{"formula": "manganese molybdenum phosphide MnMoP2", "sg": "P6_3/mmc", "case": "(11-20)-oriented surface, 8.0 Å thick film", "xc": "r2SCAN meta-GGA", "remark": "doubtful: the cell isn't fully relaxed", "density of states within about 0.2 eV of the Fermi energy [states/eV per atom]": 0.595, "spin polarisation in the vicinity of the Fermi level [%]": -29.75, "maximum spin magnetic moment on a single atom [Bohr magnetons]": 3.731}
{"formula": "LaZnSi", "sg": "P63/mmc", "case": "(11-20) surface, 8.3 Å film", "xc": "HSE12s", "density of states within about 0.2 eV of the Fermi energy [states/eV per atom]": 0.578}
{"formula": "intermetallic FePtPdNi (11-20) surface", "sg": "R3m", "case": "6.7 Å thick film", "xc": "DFT (PBEsol)", "density of states within about 0.2 eV of the Fermi energy [states/eV per atom]": 1.254, "spin polarisation in the vicinity of the Fermi level [%]": -60.10, "maximum spin magnetic moment on a single atom [Bohr magnetons]": 3.114}
{"formula": "intermetallic KAg2 (10-10) surface", "sg": "P6_3/mmc", "case": "9.9 Å thick film", "xc": "DFT (PBEsol)", "density of states within about 0.2 eV of the Fermi energy [states/eV per atom]": 0.334}